compound	symmetry	system	method	result
AsCl6	No. 166	-	r2SCAN+D4	ΔHf -0.52 eV atom⁻¹
Sr2Br3	No. 186	-	r2SCAN meta-GGA	atomic volume 33.4 Å3/atom
CsAlTi2O6	No. 12	-	r2SCAN+rVV10	atomic volume 13.8 Å3/atom
VOsSi	No. 62	no spin	r2SCAN meta-GGA	atomic volume 13.7 Å3/atom